Computed values

Crystal & Space group & Case & Functional & Remark & Result \\
\hline
AlOF & P21/c & - & r²SCAN & - & unsigned quadrupole coupling constant (QCC) of O 2.87 MHz; frequency of the uppermost O NQR line 0.837 MHz; main component Vzz of the EFG tensor at F 11.0 ×10²¹ V/m²; EFG asymmetry (F) 0.39 \\
Al3BC3 & P63cm, no. 185 & - & r²SCAN & - & average partial charge on aluminum by Bader partitioning 2.39 e; average partial charge on boron by Bader partitioning 1.96 e; average partial charge on carbon by Bader partitioning -3.05 e \\
Tl3Y2AcTe6 & C2/m, no. 12 & - & r²SCAN+rVV10 & - & cell volume per atom 36.0 Å³/atom \\
Sc2RhCuAl4 & Amm2, no. 38 & - & r²SCAN & - & ε2^inter(3 eV) 13; ε2^inter(5 eV) 12 \\
Ta3WB4 & Pm, no. 6 & - & r²SCAN & - & ε2^inter(0.5 eV) 48; ε2^inter(0.75 eV) 41; ε2^inter(1 eV) 33; ε2^inter(1.25 eV) 29; ε2^inter(1.5 eV) 23; ε2^inter(2 eV) 19 \\
Sr2Ga3Al4Ge & P-4m2 & - & r²SCAN & - & main component Vzz of the EFG tensor at Sr 1.47 ×10²¹ V/m²; EFG asymmetry (Sr) 0.63; unsigned quadrupole coupling constant (QCC) of Sr 10.8 MHz; frequency of the uppermost Sr NQR line 1.75 MHz; main component Vzz of the EFG tensor at Ge -9.27 ×10²¹ V/m²; EFG asymmetry (Ge) 0.00 \\
KLiSiAs2 & C2/m, no. 12 & - & r²SCAN & - & CBM effective mass 0.20 m₀ \\
LaSb3Te6 & P21/m, no. 11 & - & r²SCAN+rVV10 & - & K/G 2.19; longitudinal acoustic velocity 2.75 km s⁻¹; vt 1.47 km s⁻¹; mean acoustic wave velocity 1.64 km s⁻¹; Debye temperature TD 150 K; minimum lattice thermal conductivity 0.30 W/m-K \\
Gd2Cu2O2TeSe & P4mm, no. 99 & - & r²SCAN & - & minimum gadolinium–oxygen bond distance d_min 2.28 Å; minimum copper–selenium bond distance d_min 2.49 Å; minimum copper–tellurium bond distance d_min 2.66 Å \\
ZnGa2Te3S & P1, no. 1 & - & r²SCAN+rVV10 & - & stiffness coefficient c24 5.5 GPa; stiffness coefficient c25 0.5 GPa; stiffness coefficient c26 5.1 GPa; stiffness coefficient c34 4.9 GPa; stiffness coefficient c35 -6.0 GPa; stiffness coefficient c36 0.3 GPa \\
Tl3ThNp2Te6 & C2/m & - & r²SCAN+rVV10 & - & N(EF) 0.35 per eV per atom \\
SrPdZrTe3 & P21/m & - & r²SCAN+rVV10 & - & wavelength of the reflectance dip 530 nm; reflectance at the dip 35 % \\
La2Ir & P-3m1, no. 164 & - & r²SCAN+rVV10 & - & average atomic basin volume of lanthanum from Bader analysis 34.2 Å³; average atomic basin volume of iridium from Bader analysis 35.0 Å³ \\
NiPt2Te6 & C2/m, no. 12 & - & r²SCAN+rVV10 & - & N(EF) including spin-orbit coupling 0.39 per eV per atom \\
URh3B & Pm-3m & - & r²SCAN & - & cell volume per atom 14.9 Å³/atom \\
ZrPd2 & I4/mmm & - & r²SCAN & metallic, and in good metals electrons carry most of the heat & electronic heat conductivity λe at room temperature by the Wiedemann–Franz–Lorenz law 46 W/m-K; K/G 5.21; longitudinal acoustic velocity 4.55 km s⁻¹; vt 1.78 km s⁻¹; mean acoustic wave velocity 2.01 km s⁻¹; Debye temperature TD 233 K; minimum lattice thermal conductivity 0.68 W/m-K \\
ZnInSbF6 & P3, no. 143 & - & r²SCAN+rVV10 & - & rate of change of the band gap with pressure -460 meV/GPa; calculated volume deformation potential of the band gap aV 4.55 eV; calculated dE_g^dir/d ln V 3.85 eV; modulus of hydrostatic compression 9.9 GPa \\
Cs3Ho3US8 & R-3m & - & r²SCAN+rVV10 shifted to the HSE06 gap & 4f levels left out & calculated absorption edge offset above Eg 0.01 eV; direct-transition absorption onset at α = 10 × 10⁴ cm⁻¹ 4.65 eV; linear absorption coefficient (direct transitions, 589 nm) 0.00 per μm; theoretical maximum power conversion efficiency of a 0.5 μm thick solar cell from direct absorption 5.5 % \\
MgRhGe & P4/nmm & - & r²SCAN & - & average atomic basin volume of magnesium from Bader analysis 6.4 Å³; average atomic basin volume of rhodium from Bader analysis 19.4 Å³; average atomic basin volume of germanium from Bader analysis 25.0 Å³ \\
RbBe2UCl8 & R-3, no. 148 & - & HSE06 & - & calculated minimum direct band gap 3.46 eV \\
LaCuSn3 & Cmmm, no. 65 & - & r²SCAN & - & reflectivity at 450 nm 54 %; reflectivity at 550 nm 56 %; reflectivity at 633 nm 57 %; reflectivity at 650 nm 58 % \\
RbZn4P3 & P4/mmm, no. 123 & - & r²SCAN & - & mh (∥ ab) 0.45 m₀; hole effective mass along the c axis 11 m₀ \\
CaGa2Sb2O7 & R32, no. 155 & recoil-free γ-ray resonance absorption by antimony-121 & r²SCAN & - & Sb Mössbauer shift δ (w.r.t. InSb) -2.27 mm/s; Sb Mössbauer quadrupole coupling constant e²qQ 15.05 mm/s; main component Vzz of the EFG tensor at Sb -34.3 ×10²¹ V/m²; EFG asymmetry (Sb) 0.00 \\
Ca2VPt7P3 & I-4m2, no. 119 & - & r²SCAN & metallic, and in good metals electrons carry most of the heat & K/G 2.89; longitudinal acoustic velocity 4.47 km s⁻¹; vt 2.17 km s⁻¹; mean acoustic wave velocity 2.44 km s⁻¹; Debye temperature TD 284 K; minimum lattice thermal conductivity 0.75 W/m-K \\
LaNi2P2 & I4/mmm, no. 139 & - & r²SCAN & - & reflectivity at 450 nm 43 %; reflectivity at 550 nm 38 %; reflectivity at 633 nm 50 %; reflectivity at 650 nm 51 % \\
PbAcAg2F8 & P-1, no. 2 & - & r²SCAN & - & maximum ρλ over the transport axes 204 ×10⁻¹⁶ Ω m²; spin polarisation of the current -100 % \\
Au7Sb & C2/m & - & r²SCAN & - & smallest gold–gold separation d_min 2.89 Å; minimum gold–antimony bond distance d_min 2.90 Å \\
Zr6NiSn2 & P-62m, no. 189 & - & r²SCAN & - & average partial charge on zirconium by Bader partitioning 0.95 e; average partial charge on nickel by Bader partitioning -2.18 e; average partial charge on tin by Bader partitioning -1.77 e \\
Sc3BO6 & Cmc21, no. 36 & - & r²SCAN & - & hole effective mass along the c axis 0.68 m₀; hole effective mass along the b axis 8.3 m₀; mh* along a 11 m₀ \\
C8H12O2 & P21, no. 4 & - & r²SCAN+rVV10 & - & rate of change of the band gap with pressure -35.2 meV/GPa; calculated volume deformation potential of the band gap aV 0.42 eV; calculated dE_g^dir/d ln V 0.43 eV; modulus of hydrostatic compression 12.0 GPa \\
CuMnS2 & I-42d, no. 122 & - & r²SCAN & - & maximum ρλ over the transport axes 20.1 ×10⁻¹⁶ Ω m²; spin polarisation of the current 100 % \\
TiAgZnIn & P4mm, no. 99 & - & r²SCAN & - & fractional change in magnetic moment per fractional change in volume 0.97; modulus of hydrostatic compression 100 GPa \\